Simulation summary

At the DD-PBE0 on HSE06 geometries level, interstitial B in diamond cubic Si [Fd-3m] (charge 0, spin 1/2, about Cs symmetry, nucleus: Si with 1 B at 1.98 Å and 3 Si at 2.36 to 2.52 Å, part of the defect, 1.98 Å from the atom with the most spin) (remark: this charge is never the stable one; the isotropic part lacks core polarization) shows an isotropic ²⁹Si hyperfine coupling a of -26.4 MHz and an axial ²⁹Si hyperfine coupling b (A∥ = a + 2b) of -10.2 MHz.
At the DD-PBE0 on HSE06 geometries level, an O–vacancy defect pair (Oᵢ–v_Si) in 4H-CSi (4H polytype, charge -1, spin 1/2, on the hexagonal site of Si, about Cs symmetry, nucleus: Si with 4 C at 1.87 to 1.90 Å, 4.56 Å from the atom with the most spin, mean of 2 alike) (remark: the isotropic part lacks core polarization) shows an isotropic ²⁹Si hyperfine coupling a of -10.9 MHz and an axial ²⁹Si hyperfine coupling b (A∥ = a + 2b) of -1.29 MHz.
According to PBEsol on HSE06 geometries, a vacancy of N next to interstitial H in beta-Si3N4 [P63/m] (charge +1, spin 1/2, on the N site with 3 Si at a mean 1.73 Å, about Cs symmetry, nucleus: Si with 3 N at 1.71 to 1.73 Å, with the most spin) (remark: this charge is never the stable one; the isotropic part lacks core polarization) has an isotropic ²⁹Si hyperfine coupling a of -326 MHz and an axial ²⁹Si hyperfine coupling b (A∥ = a + 2b) of -23.7 MHz.